Computed values

CoSi (space group #12) was studied in GGA-PBEsol, where its volume equals 11.5 Å³ per atom.

Within BEEF-vdW, Nb12Ga6BC5 (space group P-31m) is found to have a volume of 14.7 Å³ per atom.